Calculated properties

transition-state theory on HSE06-D3(BJ)//r²SCAN+rVV10 with a CCSD(T) cluster correction gives the reaction O-MoCl4* + HCOOH → O-MoCl3(O2CH)* + HCl (co-reactant's ligand exchange; following O-H* + MoCl5 → O-MoCl4* + HCl; the grafted Mo is bonded to one O of the surface) on OH-terminated α-cristobalite SiO2(101), 4.9 single SiOH/nm² (periodic surface cell, 1.63 nm²) (remark: r2SCAN+rVV10 missed its lab check on barriers; a lower path may exist) a log10 of the rate coefficient in s⁻¹ for crossing the barrier out of the adsorbed state at 300 °C of 6.5 and a log10 of the rate coefficient in s⁻¹ for crossing the barrier out of the adsorbed state at 400 °C of 7.6.
transition-state theory on r²SCAN+rVV10 predicts that the reaction CH3* + H* → CH4(g) (recombinative desorption) at facing atoms of two dimer rows (Si-CH3 and Si-H) on otherwise unpassivated Si(001)-(2×1) (periodic surface cell, 2.36 nm²) (remark: this method missed its lab check on barriers; a bare dimer is flat rather than buckled in some state; a state with two lone dangling bonds may have a lower, spin-polarized form) has a log10 of the rate constant in s⁻¹ at 400 °C of -7.6, a log10 of the rate constant in s⁻¹ at 600 °C of -2.8, a log10 of the rate constant in s⁻¹ at 800 °C of 0.2 and a log10 of the rate constant in s⁻¹ at 1000 °C of 2.3.
transition-state theory on r²SCAN+rVV10 predicts that the reaction N-H* + Hf(NMe2)4 → N-Hf(NMe2)3* + HNMe2 (first ligand exchange) on β-Si3N4(0001) with 6.0 NH2 and 6.0 NH per nm² (1.50 nm² cell) (remark: this method missed its lab check on barriers) has a log10 of the rate coefficient in s⁻¹ for crossing the barrier out of the adsorbed state at 100 °C of 3.9, a log10 of the rate coefficient in s⁻¹ for crossing the barrier out of the adsorbed state at 200 °C of 5.7, a log10 of the rate coefficient in s⁻¹ for crossing the barrier out of the adsorbed state at 300 °C of 6.9 and a log10 of the rate coefficient in s⁻¹ for crossing the barrier out of the adsorbed state at 400 °C of 7.8.
transition-state theory on r²SCAN+rVV10 gives the reaction SiH4(g) → SiH3* + H* (dissociative adsorption) at the two atoms of one dimer (bare Si and bare Si) on clean Si0.5Ge0.5(001)-(2×1) surface, pseudomorphically strained to Si (−2.0% strain) (periodic surface cell, 2.36 nm²) (remark: this method missed its lab check on barriers; one random arrangement of the alloy) a log10 of the rate coefficient in s⁻¹ for crossing the barrier out of the adsorbed state at 800 °C of 10.5 and a log10 of the rate coefficient in s⁻¹ for crossing the barrier out of the adsorbed state at 1000 °C of 10.8.
transition-state theory on r²SCAN+rVV10 gives the reaction O-H* + O-HfCl3* → (O)2HfCl2* + HCl (later ligand exchange; following O-H* + HfCl4 → O-HfCl3* + HCl; the grafted Hf is bonded to one O and two OH of the surface) on hydroxyl-covered α-Al2O3(0001) surface bearing 15.3 bridging OH groups nm⁻² (periodic surface cell, 1.37 nm²) (remark: this method missed its lab check on barriers; a lower path may exist; the products lie above the transition state) a log10 of the rate constant in s⁻¹ at 100 °C of -9.9, a log10 of the rate constant in s⁻¹ at 200 °C of -5.1, a log10 of the rate constant in s⁻¹ at 300 °C of -2.0 and a log10 of the rate constant in s⁻¹ at 400 °C of 0.2.
transition-state theory on r²SCAN+rVV10 gives the reaction Mg(C5H5)2(g) + H* → MgC5H5* + C5H6(g) (exchange with a surface group; the molecule's C atom bonds to the surface group's H atom, and the rest of the molecule stays on the surface) at a surface N atom on hydrogen-terminated AlN(000-1) surface (three-quarters of the surface atoms H-terminated, A = 1.00 nm² per cell) (remark: not checked against measurements; crowded by its periodic images) a lg(k/s⁻¹), intermediate → TS, at 1100 °C of 7.4, a lg(k/s⁻¹), intermediate → TS, at 1350 °C of 8.1 and a lg(k/s⁻¹), intermediate → TS, at 1600 °C of 8.7.
transition-state theory on r²SCAN+rVV10 gives the etch step *RuO3 + *O → RuO4(g) (the Ru is an adatom, and takes O from the terrace) on Ru(0001) at a terrace loading of 8.9 O/nm² (1.01 nm^2 surface supercell) (remark: not checked against measurements; a higher saddle may lie on the way; a lower path may exist; the products lie above the transition state) a log10 of the rate constant for crossing the barrier (in s⁻¹) at 25 °C of -6.1, a log10 of the rate constant for crossing the barrier (in s⁻¹) at 250 °C of 2.0 and a log10 of the rate constant for crossing the barrier (in s⁻¹) at 600 °C of 6.3.
transition-state theory on r²SCAN+rVV10 gives the reaction O-H* + O-SiH(NMe2)2* → (O)2SiH(NMe2)* + HNMe2 (later ligand exchange; following O-H* + SiH(NMe2)3 → O-SiH(NMe2)2* + HNMe2; the grafted Si is bonded to one O of the surface) on amorphous InGaZnO4 with 6.9 OH/nm² (periodic surface cell, 1.16 nm²) (remark: this method missed its lab check on barriers; may be largely strain; one patch of a glass that a learned potential made) a log10 of the rate constant in s⁻¹ at 100 °C of -4.6, a log10 of the rate constant in s⁻¹ at 200 °C of -0.9, a log10 of the rate constant in s⁻¹ at 300 °C of 1.6 and a log10 of the rate constant in s⁻¹ at 400 °C of 3.3.